Simulation summary

crystal; space group; case; method; work function [eV]; experiment
CaC2(0001) slab; R-3m; -; DFT (r2SCAN); 3.01; -
SrCo5P3; Cmcm; (112) surface; DFT (r2SCAN); 4.11; -
MnRhIr(111) slab; P4/mmm; -; DFT (r2SCAN); 4.53; -
HfFeP(210) slab; Pnma; ISPIN = 1; DFT-PBEsol; 4.13; -
Mn2CuGa(101) slab; P4/mmm; -; DFT (r2SCAN); 4.20; -
Li2Ti3VN6(10-1) slab; C2/m; -; DFT-PBEsol; 3.83; -
Nb4V3Mn11; P-3m1; (0001) surface; DFT-PBEsol; 3.44; -
Fe3GeH; Pm-3m; (111) surface; DFT (r2SCAN); 4.56; -
LiIn3; Pnma; (100) surface; DFT (r2SCAN); 3.74; -
Hf2TaC2N(01-13) slab; P-3m1; -; DFT (r2SCAN); 3.39; -
ScNiBe2(10-11) slab; R-3m; ISPIN = 1; DFT (r2SCAN); 3.06; -
Ti4Mo2Fe7(11-26) slab; R-3m; -; DFT (r2SCAN); 4.05; -
γ′-Fe3PtN(110) slab; -; -; DFT (r2SCAN); 3.77; -
RbK2I2(113) slab; P4/nmm; -; r²SCAN+rVV10; 1.93; -
Cr6PdGa4(001) slab; P4/mmm; -; DFT-PBEsol; 3.79; -
FeGa; P4/mmm; (101) surface; DFT (r2SCAN); 4.62; -
NbMn2C2(01-15) slab; R-3m; -; DFT (r2SCAN); 4.03; -
TaRu3B(100) slab; Pm-3m; -; DFT (r2SCAN); 4.10; -
Co3Si(010) slab; Cmcm; -; DFT (r2SCAN); 4.66; -
MnRhB; Pnma; (001) surface; DFT (r2SCAN); 4.06; -
NbCo2(110) slab; I4/mmm; -; r²SCAN+D3; 4.48; -
rock-salt ZrC(100) slab; -; -; DFT (r2SCAN); 4.10; ZrC (Fm-3m): work function = 3.8 eV
CrAs; P63/mmc; (11-23) surface; DFT (r2SCAN); 4.56; -
WReC2(10-10) slab; P6_3/mmc; -; DFT (r2SCAN); 4.87; -
TaFe2(10-10) slab; P6_3/mmc; -; DFT (r2SCAN); 4.36; -
Fe9Si(10-10) slab; R-3m; -; DFT (r2SCAN); 4.04; -
HfNbMn3Ga(21-30) slab; P6_3mc; -; DFT (r2SCAN); 3.86; -
VCo; Pm-3m; (221) surface; r²SCAN+rVV10; 4.14; -
Rh2WO6(110) slab; P4_2/mnm; -; r²SCAN+rVV10; 5.90; -
CaPd4Si2; P42/mnm; (211) surface; DFT (r2SCAN); 4.15; -
WCoB(013) slab; Pnma; ISPIN = 1; DFT (r2SCAN); 4.75; -
W2MnB2(310) slab; P4/mbm; -; DFT (r2SCAN); 4.49; -